Simulation summary

At the r2SCAN meta-GGA level, an ordered alloy with Si substituting for 1 of 8 As atoms in GaAs (gallium arsenide) (#216) (cell formula Ga8As7Si, SG F-43m, charge 0, shear plane (111), shear direction [11-2], other σ_ij = 0) shows a strain energy at 1.4% shear strain of 0.4 meV/atom, a strain energy at 3.5% shear strain of 2.5 meV/atom, a strain energy at 7% shear strain of 10.0 meV/atom, a strain energy at 10.5% shear strain of 22.3 meV/atom, a strain energy at 14% shear strain of 39.1 meV/atom and a strain energy at 17.5% shear strain of 60.1 meV/atom.